DFT results

1. FeNi5W2 (I4/mmm): r2SCAN meta-GGA (remark: doubtful: the cell and its end members may not have kept one structure) Fe3W–Ni3W mixing energy (Pm-3m endmembers as reference) -23.95 meV/atom